{"formula": "K₂AsOF₅", "sg": "I4mm, No. 107", "xc": "DFT-r2SCAN", "calculated least direct gap [eV]": 4.29}
{"formula": "Ca2Pt3InGe4", "sg": "P-4m2", "xc": "DFT-r2SCAN", "calculated band gap [eV]": 0.00}
{"formula": "GeV2S4", "sg": "C2/m", "xc": "DFT-r2SCAN", "field gradient Vzz (Ge) [×10²¹ V/m²]": 0.70, "field gradient's asymmetry (Ge)": 0.88, "quadrupole coupling size (Ge) [MHz]": 3.33, "highest NQR line (Ge) [MHz]": 0.518, "field gradient Vzz (V) [×10²¹ V/m²]": 2.49, "field gradient's asymmetry (V)": 0.36}
{"formula": "La₂Pt₅Zn₃", "sg": "Ibam, No. 72", "xc": "DFT-r2SCAN", "volume [Å³ per atom]": 19.3}
{"formula": "C₁₄H₈Mn₂N₂O₁₀", "sg": "P2₁/c, No. 14", "xc": "r2SCAN+rVV10", "mean Bader charge (N) [e]": -1.35, "mean Bader charge (H) [e]": 0.37, "mean Bader charge (Mn) [e]": 1.59, "mean Bader charge (C) [e]": 0.67, "mean Bader charge (O) [e]": -1.28}
{"formula": "NaTlBr4", "sg": "Cmcm", "xc": "DFT-HSE06", "calculated band gap [eV]": 2.65}
{"formula": "RhPd₂AuIn₄", "sg": "R-3m, No. 166", "xc": "DFT-r2SCAN", "unscreened plasma energy of free electrons [eV]": 6.55, "least unscreened plasma energy over polarisations [eV]": 5.86, "lowest plasmon [eV]": 11.26, "plasmonic quality −ε1/ε2 at 633 nm": 0.49, "sunlight absorbed by an opaque piece [%]": 35, "daylight through a 10 nm film [%]": 37}
{"formula": "Fe₂SnP", "sg": "Pmmn, No. 59", "xc": "DFT-r2SCAN", "states at the Fermi level [per eV per atom]": 0.48}
{"formula": "Ba3Au2Sn7", "sg": "Cmmm", "xc": "DFT-r2SCAN", "resistivity times mean free path along worst axis [×10⁻¹⁶ Ω m²]": 57.7}
{"formula": "BaCrCoP₂", "sg": "I-4m2, No. 119", "xc": "DFT-r2SCAN", "resistivity times mean free path along worst axis [×10⁻¹⁶ Ω m²]": 79.5, "spin polarisation of current [%]": 77}
{"formula": "Sr₆Sn₂Ge", "sg": "P-62m, No. 189", "xc": "DFT-r2SCAN", "states at the Fermi level [per eV per atom]": 0.015}
{"formula": "CsPuVI6", "sg": "P312", "xc": "r2SCAN+U+rVV10", "formation energy [eV per atom]": -1.24}